fluorinated monoclinic HfO2(-111), with 18.3 F per nm², F atom (bonded to Xe, and to Hf of the surface) of intact adsorbed XeF2, coverage 0.76 per nm²
functional: PBEsol ΔSCF on r2SCAN+rVV10 geometries
remark: not checked against measurements; the surface is metastable, as it has a lower form; a bond of the surface opens
ΔBE(F 1s) vs. F bonded to Xe in XeF2(g): 0.77 eV

pristine Pt(111), surface Pt atom (bonded to 9 Pt, and to S of the adsorbate; 0.1 Å above the adsorbate-free surface's top heavy atom) beside intact adsorbed EtSH, surface coverage 0.94 nm⁻²
functional: r2SCAN on r2SCAN+rVV10 geometries
Bader charge on Pt in the ground state: 0.00 e
Pt Bader charge (core-hole state, incl. hole charge): 0.04 e

Ta2AlC (space group P6_3/mmc, No. 194), vacancy-mediated migration of titanium, initial configuration Ti on Al site plus V(Al), ground-state pair has Ti shifted to the Ta site
functional: RPBE on r2SCAN geometries
remark: the same calculation in r2SCAN missed its lab check; diffusion in real samples may be far faster
activation energy of diffusion with equilibrium vacancies, referenced to bulk Al: 3.86 eV

α-cristobalite SiO2(101) with a single-silanol density of 4.9 nm⁻², band of the O-H stretch of weakly hydrogen-bonded OH bonded to Si (the higher in wavenumber of 2 such; one mode per cell) at the reacting site before the step O-HfI3* + H2O → O-HfI2(OH)* + HI (earlier: HfI4 binds at O-H and loses I as HI), cell area 1.6 nm²
functional: rev-vdW-DF2
⟨d⟩ of the stretching bonds: 0.974 angstrom

the gas-phase dissociative ionization e⁻ + BCl2(hmds) → BCl2 + hmds⁺ (rearranged) + 2 e⁻, hmds: bis(trimethylsilyl)amido
functional: r2SCAN-D4//ωB97X-D3(BJ)
remark: not checked against measurements
thermochemical reaction threshold ΔE(0 K): 10.99 eV

ZnO, layered hexagonal, buckling suppressed by constraint, Ca dopant on 16.7% of cation sites, σ = 0, single SQS configuration, Zn40Ca8O48
functional: HSE06 on r2SCAN+rVV10 geometries
remark: this method missed its lab check
theoretical VBM–CBM gap (counting any defect levels): 2.96 eV

gas-phase oxidative addition Ru(C2H5)Cp(CO) + HF → RuH(C2H5)CpF(CO)
functional: ωB97M-V//ωB97X-D3(BJ)
remark: this method missed its lab check on transition metals' reaction enthalpies; a species has a lower, rearranged form; the path may end in a higher isomer of the product
ΔH_r(T = 298 K): 31.9 kJ mol⁻¹
Gibbs free energy change for the reaction at 100 °C and 1 bar: 82.9 kJ mol⁻¹
Gibbs free energy change for the reaction at 200 °C and 1 bar: 96.9 kJ mol⁻¹
Gibbs free energy change for the reaction at 300 °C and 1 bar: 110.9 kJ mol⁻¹
Gibbs free energy change for the reaction at 400 °C and 1 bar: 124.9 kJ mol⁻¹

amorphous In-Ga-Zn oxide (In:Ga:Zn = 5:1:3), O atom (bonded to 2 In and 2 Zn; 3.07 Å from the defect) at interstitial H (charge +1; as a hydroxyl; nearest metals In at 2.5 Å, In at 2.6 Å, Zn at 2.6 Å, In at 2.7 Å and Zn at 2.7 Å)
functional: DFT (r2SCAN)
remark: such values missed their lab check; a learned potential made the glass
¹⁷O quadrupolar coupling constant C_Q: -2.32 MHz
η_Q: 0.81